DFT results

Formula & Theory & Remark & Result \\
\hline
SiCl$_{2}$SiCl$_{3}$* dissociation into SiCl$_{3}$* and SiCl$_{2}$* on the Co/Si-terminated CoSi(100) surface & harmonic transition-state theory on r2SCAN+rVV10//rev-vdW-DF2 & the same calculation in rev-vdW-DF2 missed its lab check on barriers; an adsorbate has partly split; the saddle has no imaginary mode on a rigid slab; the barrier may be far too high, as the path may not begin at the reactant's lowest pose; the slab's lower magnetic state isn't used & log10 of the forward rate coefficient in s⁻¹ at 200 °C 7.0; log10 of the forward rate coefficient in s⁻¹ at 300 °C 8.1; log10 of the forward rate coefficient in s⁻¹ at 400 °C 8.8 \\
NiCl2 adsorbed on Al/Ni-terminated NiAl(110) & optB88-vdW//rev-vdW-DF2 & the same calculation in rev-vdW-DF2 missed its lab check on binding energies & free energy of adsorption with harmonic vibrational contributions at 200 °C and 10 Pa -1.82 eV; free energy of adsorption with harmonic vibrational contributions at 300 °C and 10 Pa -1.57 eV; free energy of adsorption with harmonic vibrational contributions at 400 °C and 10 Pa -1.32 eV \\